PBEsol run on Q³ α-cristobalite SiO2(101) surface (4.9 SiOH nm⁻²), band of the C-C stretch of CH bonded to two C and Ru (the lower in wavenumber of 2 such; one mode per cell) at the reacting site before the step O-Ru(C5H5)* + H2O → O-Ru(OH)* + CpH (earlier: RuCp2 binds at O-H and loses Cp as CpH), 1.6 nm² cell (remark: not checked against measurements) finished: out-of-plane IR intensity per cell = 6.6 km/mol